| crystal | case | theory | remark | result |
|---|---|---|---|---|
| amorphous Al2SiO5 | one triplet O2 molecule | rev-vdW-DF2 on r²SCAN+rVV10 geometries | not checked against measurements; a learned potential made the glass; the search can miss sites where the gas takes an electron or reacts; in some cells counted from a lower form of the glass | barrier to diffusion (highest point of the easiest path through the glass, relative to the lowest site, median over 5 cells) 2.25 eV |
| organosilicate glass (SiCOH) with two methyl groups to three Si (modelled as Si27C18O45H54) | one NO molecule | r²SCAN+rVV10 | not checked against measurements; the glass is a bond-switching model; the search can miss sites where the gas takes an electron or reacts; in some cells one of the path's saddles is unconfirmed, so the barrier may be too low, or the top is approximate, as no saddle converged, or what the saddle joins is unconfirmed, or a structure isn't fully relaxed | barrier to diffusion (highest point of the easiest path through the glass, relative to the lowest site, median over 5 cells) 0.36 eV; barrier to diffusion with zero-point energy (highest point of the easiest path through the glass, relative to the lowest site, median over 5 cells) 0.36 eV |
| hydrogenated amorphous silicon carbonitride (SiCN:H) with 21% H (modelled as Si46N32C26H28) | one CH4 molecule, at one cell's bottleneck, in a ring of 11 Si, 5 C and 6 N atoms, centred 1.82 Å from the nearest atom of the undisturbed glass, closest contact H to H 1.73 Å | r²SCAN on r²SCAN+rVV10 geometries | not checked against measurements; the glass is a bond-switching model; for the intact gas, which may also react with the glass; counted from a lower form of the glass | barrier to diffusion (highest point of the easiest path through the glass, relative to the lowest site) 1.30 eV |
| amorphous-phase Si2N2O | one Kr atom, limiting constriction of one cell, 6 Si/3 N/3 O ring, centered 1.46 Å from the closest atom of the pristine network, d_min(Kr–Si) = 2.24 Å | rev-vdW-DF2 on r²SCAN+rVV10 geometries | not checked against measurements; a learned potential made the glass; bonds of the glass change; counted from a lower form of the glass | barrier to diffusion (highest point of the easiest path through the glass, relative to the lowest site) 6.64 eV |
| amorphous AlN | one Ne atom | rev-vdW-DF2 on r²SCAN+rVV10 geometries | not checked against measurements; a learned potential made the glass; in some cells counted from a lower form of the glass | barrier to diffusion (highest point of the easiest path through the glass, relative to the lowest site, median over 5 cells) 2.83 eV |
| organosilicate glass (SiCOH) with CH2 as a quarter of its bridges (modelled as Si32C16O48H32) | one NO molecule, at one cell's bottleneck, in a ring of 8 Si, 2 C and 6 O atoms, centred 1.35 Å from the nearest atom of the undisturbed glass, closest contact O to H 2.33 Å | rev-vdW-DF2 on r²SCAN+rVV10 geometries | not checked against measurements; the glass is a bond-switching model; the search can miss sites where the gas takes an electron or reacts; a lower site may be missing | barrier to diffusion (highest point of the easiest path through the glass, relative to the lowest site) 0.75 eV |
| amorphous-phase Al2O3 | one Ar atom | r²SCAN+rVV10 | not checked against measurements; a learned potential made the glass; in some cells the gas only turns or shifts at the saddle, or a lower path may be missing, or counted from a lower form of the glass | barrier to diffusion (highest point of the easiest path through the glass, relative to the lowest site, median over 5 cells) 3.79 eV; barrier to diffusion with zero-point energy (highest point of the easiest path through the glass, relative to the lowest site, median over 5 cells) 3.79 eV |